First-principles data

trigonal AgInSe₂ (112̄0) surface (P3m1, #156), 8.6 Å thick film
functional: PBE+D3(BJ)
E_vac − E_VBM: 5.5 eV

orthorhombic GaAl₂PAs₂ (Imm2, #44)
functional: PET-OMat-S (machine-learned potential)
cell volume per atom: 23 Å³ per atom

tetragonal Zr₃Ga₂ (100) surface (P4/mbm, #127), 7.3 Å thick film
functional: r2SCAN meta-GGA
N(E) within ~0.2 eV of EF: 1.311 states/eV per atom

trigonal Ga₆N₅P (P3m1, #156)
functional: PET-OMat-S (machine-learned potential)
incompressibility: 135 GPa

GaPN2O (Cm), (010) surface, 17.6 Å film
functional: DFT (PBEsol)
E_vac − E_VBM: 7.2 eV

rhombohedral SnSi₅C₆ (R3, #146), In dopant on a Si site (In_Si) (site 1 of 3), 10% In-doped
functional: DFT (PBEsol)
a-axis lattice constant: 5.521 angstrom
c-axis lattice parameter: 15.88 angstrom
mean distance between the dopant and its 4 nearest neighbours: 2.151 angstrom
ΔV/V (per-atom volumes): 3.970 %

trigonal ordered CdSe₀.₅Te₀.₅ (112̄0) surface (P3m1, #156), 6.7 Å thick film
functional: PBE0@PBE
calculated min. direct gap: 3.084 eV

In2Ga2AlP5 (R3m)
functional: r2SCAN meta-GGA
CBM effective mass: 0.13 mₑ

Al2AsSb (P3m1)
functional: SCAN
cell volume per atom: 26 Å³ per atom

C40 TaSi2 (P6222)
functional: r2SCAN+SOC
remark: doubtful: it includes the strain energy of another functional's geometry
formation energy from the elements: -0.5 eV atom⁻¹
expt.: formation enthalpy -119.3 kJ/mol, or -0.4122 eV/atom (298 K)

1T-HfSe₂ (P3̄m1, #164)
functional: PBE+D3(BJ)
a-axis lattice constant: 3.713 angstrom
c-axis lattice parameter: 6.081 angstrom
mass per unit volume: 7.694 g/cm^3
average nearest-neighbour interatomic distance: 2.666 angstrom
mean interlayer d-spacing: 6.081 angstrom
expt.: a = 3.744 Å (CdI2 type), density 7.46 g/cm³

orthorhombic VOCl (Pmmn, #59), two-dimensional (2D) nanosheet, 2-layer
functional: r2SCAN+rVV10
electron affinity χ: 5.5 eV